When rubidium hafnium chloride (Rb2HfCl6) (Fm-3m) (lattice fixed to that of Cs2HfCl6) is calculated with PET-OMat-S+D3(BJ) (machine-learned potential), the longitudinal speed of sound in a polycrystal is 2.239 km/s, the transverse speed of sound in a polycrystal is 1.167 km/s and the elastic Debye temperature is 123.2 K.
When Pt2GeSi (P21/m) is calculated with MS2, the density of states within about 0.2 eV of the Fermi level is 0.243 states/eV per atom.
We ran EAM (force field) on CsCl-type CuZr and found that its volume is 16.7 Å³/atom.
We ran DFT-PBEsol on LaYB4C4 (P4/m) and found that its formation energy is -0.47 eV/atom.
When Pt4Pd2GeSi2 (Immm) (-1.5% uniaxial deformation along [010]) is calculated with MS2, the density of states within about 0.2 eV of the Fermi level is 0.272 states/eV per atom.
We ran DFT (LDA) on intermetallic Ni5CoSn2 (Amm2) (pressure: 5 GPa) and found that its density of states within about 0.2 eV of the Fermi level is 0.879 states/eV per atom and its largest spin moment on one atom is 0.001 μB.
When rock salt ScN is calculated with DFT-PBE, the density of states within about 0.2 eV of the Fermi level is 0.020 states/eV per atom, the shear modulus (Hill average) is 159.0 GPa, the Young's modulus (Hill average) is 378.2 GPa, the elastic constant C11 is 398.1 GPa, the elastic constant C12 is 104.8 GPa and the elastic constant C44 is 167.9 GPa.
We ran MACE-MPA-0 (machine-learned potential) on TiCo2Cu (P3m1) and found that its volume is 12.8 Å³/atom.